Computed values

| Crystal | Space group | Theory | Arithmetic mean of the Voigt and Reuss shear moduli [GPa] | VRH Young's modulus [GPa] | C11 [GPa] | C12 [GPa] | C13 [GPa] | C33 [GPa] |
|---|---|---|---|---|---|---|---|---|
| Tl3ErV2O8 | P-3m1 | DFT-PBEsol | 21.02 | 55.78 | 106.0 | 42.53 | 26.49 | 85.72 |